DFT results

1. rhombohedral Lu3ScO6 (No. 148), H_i defect: DD-RSH-CAM (+/-) CTL above the VBM 4.75 eV, (+/-) CTL below the CBM 2.56 eV
2. tetragonal Fe3Ir (No. 123), (001) facet, terminated by a half layer of Fe, with FeIr beneath: r2SCAN direction-averaged surface stress (tensile positive) 2.5 N/m